First-principles data

LAK on r2SCAN geometries predicts that an O atom (bonded to 2 In and 2 Zn; 3.86 Å from the defect) at interstitial H (charge -1; as H on metal; nearest metals In at 1.8 Å, In at 2.8 Å, Zn at 3.1 Å, Ga at 3.1 Å and Zn at 3.3 Å) in a-InGaZnO4 (cooling rate 270 K/ps) (remark: such values missed their lab check; a learned potential made the glass; usually not the lowest form at this charge) has a ¹⁷O QCC (C_Q) of 2.79 MHz.